Calculated properties

## V3In in P4/mmm
HSE06 hybrid DFT results
lowest optical phonon at the zone centre (negative if imaginary): 148.9 cm⁻¹